{"formula": "SnMg4SiO8", "sg": "P3m1", "xc": "GGA-PBEsol", "energy of formation [eV/atom]": -2.51}
{"formula": "In4Eu3Ge", "sg": "I4/mcm", "xc": "PBE+U", "energy of formation [eV/atom]": -0.37}
{"formula": "NiIrSi2", "sg": "P4mm", "xc": "r²SCAN", "energy of formation [eV/atom]": -0.48}
{"formula": "Mo2Zr3HfN6", "sg": "P-3m1", "xc": "GGA-PBEsol", "energy of formation [eV/atom]": -1.20}
{"formula": "TaCu3Se2Te2", "sg": "Cmm2", "xc": "PET-OMat-S (machine-learned potential)", "energy of formation [eV/atom]": -0.39}
{"formula": "BaZrS3", "sg": "P63/mmc", "xc": "GGA-PBEsol", "energy of formation [eV/atom]": -1.83}
{"formula": "Ag3Zn3Ga2", "sg": "P-6m2", "xc": "GGA-PBEsol", "energy of formation [eV/atom]": -0.03}
{"formula": "MgGeN2", "sg": "R-3m", "xc": "PBE+D2", "remark": "doubtful: it includes the strain energy of another functional's geometry", "energy of formation [eV/atom]": -0.47}
{"formula": "PtK2H6", "sg": "Fm-3m", "xc": "GGA-PBE", "energy of formation [eV/atom]": -0.41}
{"formula": "Ta2LiNaO6", "sg": "Amm2", "xc": "MACE-MPA-0 (machine-learned potential)", "energy of formation [eV/atom]": -2.79}
{"formula": "PdCoPtMn", "sg": "P4mm", "xc": "GGA-PBEsol", "remark": "not the ground state", "energy of formation [eV/atom]": -0.06}
{"formula": "GaSc2N3", "sg": "P-3m1", "xc": "GGA-PBE", "remark": "doubtful: it includes the strain energy of another functional's geometry", "energy of formation [eV/atom]": -1.25}
{"formula": "Ti3HfSi4", "sg": "Pm", "xc": "r²SCAN", "energy of formation [eV/atom]": -0.80}
{"formula": "Ni4N", "sg": "Pm-3m", "xc": "vdW-DF-C09", "energy of formation [eV/atom]": -0.04}
{"formula": "ZrTiTaN3", "sg": "P3m1", "xc": "GGA-PBEsol", "energy of formation [eV/atom]": -1.64}
{"formula": "Sn3As4", "sg": "P63/m", "xc": "PBE+D3(BJ)", "remark": "doubtful: it includes the strain energy of another functional's geometry", "energy of formation [eV/atom]": 0.22}
{"formula": "Ga2TeSe", "sg": "R3m", "xc": "DFT-LDA", "remark": "doubtful: it includes the strain energy of another functional's geometry", "energy of formation [eV/atom]": -0.38}
{"formula": "GaSb", "sg": "P4/mmm", "xc": "GGA-PBEsol", "energy of formation [eV/atom]": 0.10, "observed": "GaSb (F-43m): formation enthalpy -41.8 kJ/mol, or -0.217 eV/atom (298 K)"}
{"formula": "Na3NbO8", "sg": "I-42m", "xc": "DFT-LDA", "remark": "doubtful: it includes the strain energy of another functional's geometry", "energy of formation [eV/atom]": -1.61}
{"formula": "LiCsH4SO5", "sg": "Cm", "xc": "GGA-PBE", "energy of formation [eV/atom]": -1.42}
{"formula": "RuCrO3", "sg": "R3c", "xc": "GGA-PBE", "remark": "not the ground state", "energy of formation [eV/atom]": -1.34}
{"formula": "TlZr2C", "sg": "P63/mmc", "xc": "PET-OMat-S (machine-learned potential)", "energy of formation [eV/atom]": -0.66}
{"formula": "Pt4SiGe", "sg": "P-6m2", "xc": "revPBE", "remark": "doubtful: it includes the strain energy of another functional's geometry", "energy of formation [eV/atom]": -0.26}
{"formula": "In5P2As3", "sg": "R3m", "xc": "SevenNet-0 (machine-learned potential)", "energy of formation [eV/atom]": -0.22}
{"formula": "chalcopyrite LiInS2", "sg": "I-42d", "xc": "GGA-PBE", "energy of formation [eV/atom]": -0.95}
{"formula": "In3GaO6", "sg": "R32", "case": "R32 order with 38% unlike pairs", "xc": "SevenNet-l3i5 (machine-learned potential)", "energy of formation [eV/atom]": -1.61}
{"formula": "SnFe4Nb5Hf4", "sg": "I4/mcm", "xc": "GGA-PBE", "energy of formation [eV/atom]": -0.10}
{"formula": "Cu4S3Se", "sg": "P3m1", "xc": "MS2", "remark": "doubtful: it includes the strain energy of another functional's geometry", "energy of formation [eV/atom]": -0.07}
{"formula": "PtCoSi4", "sg": "P4/mmm", "xc": "GGA-PBE", "energy of formation [eV/atom]": -0.46}
{"formula": "wurtzite CdS", "sg": "P63mc", "xc": "PBE+D3(BJ)", "energy of formation [eV/atom]": -0.68, "observed": "formation enthalpy -0.7478 eV/atom (wurtzite, 298 K)"}
{"formula": "Mn2Os5B4", "sg": "Pbam", "xc": "GGA-PBE", "energy of formation [eV/atom]": -0.06}
{"formula": "ZrHfO4", "sg": "P21/c", "xc": "revTPSS", "remark": "doubtful: it includes the strain energy of another functional's geometry", "energy of formation [eV/atom]": -3.45}